First-principles data

Formula  Space group  Method  Transverse speed of sound in a polycrystal [km/s]  Elastic Debye temperature [K]  expt.
Zn2TiGeO6  R3  SevenNet-l3i5 (machine-learned potential)  3.725  570.7  -
In2Cu2TeS3  C2  DFT (PBEsol)  2.145  253.1  -
NiMo2FeTa2  C2/m  PET-OMat-S (machine-learned potential)  2.546  345.2  -
PtCo2FeN  P4/mmm  DFT (PBEsol)  3.204  483.6  -
Ga2Cu4Pt5Ni  C2/m  MACE-MPA-0 (machine-learned potential)  2.102  293.2  -
Al2Ga5InO12  P1  MACE-MPA-0 (machine-learned potential)  3.561  544.7  -
LaAuOS  Cmme  r2SCAN meta-GGA  2.044  253.2  -
YSc2N3  Pmmn  r2SCAN meta-GGA  5.508  778.8  -
LaInSe3  P21/m  r2SCAN meta-GGA  1.448  156.7  -
AlLuSi2O7  C2  MACE-MPA-0 (machine-learned potential)  3.838  573.1  -
CrTaSiC3  P3m1  HSE06 hybrid DFT  3.432  499.4  -
monoclinic ZrO2  P21/c  r2SCAN meta-GGA  3.996  582.6  ZrO2 (phase not stated): transverse speed of sound 3660 m/s (ceramic, sample density 5.70 g/cm3)
RhIr5Si4  C2/m  MACE-MPA-0 (machine-learned potential)  2.675  367.1  -
Th4SiGe3Se4  C2/m  DFT (PBEsol)  2.507  291.1  -
NbTaC  Cm  PET-OMAD-S (machine-learned potential)  3.245  450.3  -
Ca4TaNbN6  C2  HISS  3.583  481.3  -